DFT-HSE06 predicts that Sn2Zr in I4/mcm, #140 has a near-Fermi-level density of states (DOS, window half-width ≈ 0.2 eV) of 0.345 states/eV per atom, a C11 of 50.05 GPa, a C12 of 57.39 GPa, a C13 of 18.17 GPa, a C33 of 103.6 GPa and a C44 of 35.23 GPa.
optB88-vdW predicts that Cu5Ag in Pmmm, #47 has a near-Fermi-level density of states (DOS, window half-width ≈ 0.2 eV) of 0.282 states/eV per atom.
DFT-PBEsol predicts that InCu2 in C2/c, #15 (+2.4% biaxial strain in the (010) plane) has a near-Fermi-level density of states (DOS, window half-width ≈ 0.2 eV) of 0.282 states/eV per atom, an elastic strain energy of 7.541 meV atom⁻¹ and an average in-plane stress (tensile positive) of 3.214 GPa.
DFT-PBEsol predicts that Pt2MnSc in I4/mmm, #139 (on the lattice of TiMnPt2) has a near-Fermi-level density of states (DOS, window half-width ≈ 0.2 eV) of 0.540 states/eV per atom, a mean magnitude of the group velocity on the Fermi surface of 3.997 10⁵ m/s, a spin polarization P close to the Fermi level of -41.90 % and a largest local spin magnetic moment μ_spin of 3.555 μB.
DFT-HSE06 gives AgZrSi in P-6m2, #187 a near-Fermi-level density of states (DOS, window half-width ≈ 0.2 eV) of 0.372 states/eV per atom and a mean magnitude of the group velocity on the Fermi surface of 3.899 10⁵ m/s.
DFT-r2SCAN predicts that Hg3Pt2Sr in P6/mmm, #191 (+1.12% shear strain between [0001] and [11-20]) has a near-Fermi-level density of states (DOS, window half-width ≈ 0.2 eV) of 0.381 states/eV per atom, an elastic strain energy of 0.311 meV atom⁻¹ and a shear stress of 0.376 GPa.
revTPSS predicts that ZnAuSr in Imma, #74 has a near-Fermi-level density of states (DOS, window half-width ≈ 0.2 eV) of 0.603 states/eV per atom.
DFT-HSE06 gives CuCo4Y5 in P4/mmm, #123 a near-Fermi-level density of states (DOS, window half-width ≈ 0.2 eV) of 0.554 states/eV per atom, a spin polarization P close to the Fermi level of -5.44 % and a largest local spin magnetic moment μ_spin of 1.663 μB.
DFT-HSE06 predicts that AlRh2Ti in Fm-3m, #225 has a near-Fermi-level density of states (DOS, window half-width ≈ 0.2 eV) of 0.527 states/eV per atom and a mean magnitude of the group velocity on the Fermi surface of 3.870 10⁵ m/s.
DFT (LDA) predicts that Mo4W5 in P-3m1 has a near-Fermi-level density of states (DOS, window half-width ≈ 0.2 eV) of 0.525 states/eV per atom.
TPSS predicts that ZnMo2Ti3 in P4/mmm, #123 has a near-Fermi-level density of states (DOS, window half-width ≈ 0.2 eV) of 1.197 states/eV per atom.
DFT-PBEsol gives Mo2Ti in Fd-3m, #227 a near-Fermi-level density of states (DOS, window half-width ≈ 0.2 eV) of 0.573 states/eV per atom, a VRH shear modulus G of 69.50 GPa, an aggregate Young's modulus Y (VRH) of 187.8 GPa, a C11 of 285.1 GPa, a C12 of 172.4 GPa and a C44 of 79.93 GPa.
In the lab, unstrained Mn2As (tetragonal, P4/nmm) shows an ordered moment of 3.7 μB (powder, for Mn, Mn(I) site, neutron diffraction). DFT (LDA) gives Mn2As in P4/nmm, #129 (+1% uniaxial strain along [100]) a near-Fermi-level density of states (DOS, window half-width ≈ 0.2 eV) of 0.982 states/eV per atom, a spin polarization P close to the Fermi level of -33.84 % and a largest local spin magnetic moment μ_spin of 3.176 μB.
OFR2 predicts that InAgCa2 in P4/mmm, #123 has a near-Fermi-level density of states (DOS, window half-width ≈ 0.2 eV) of 0.626 states/eV per atom.
optB86b-vdW predicts that Sn2HfSe5Te in Cm, #8 (on the lattice of HfPt2Se5Te) has a near-Fermi-level density of states (DOS, window half-width ≈ 0.2 eV) of 0.153 states/eV per atom.
DFT-r2SCAN predicts that AgPd2Mg in P4/mmm, #123 has a near-Fermi-level density of states (DOS, window half-width ≈ 0.2 eV) of 0.226 states/eV per atom, a mean magnitude of the group velocity on the Fermi surface of 9.775 10⁵ m/s, an unscreened plasma energy averaged over polarisation directions of 6.179 eV, an ab-plane unscreened plasma frequency of 6.234 eV, a ħω_p,c of 6.068 eV and a directionally averaged resistivity–mean free path product of 13.77 10⁻¹⁶ Ω m².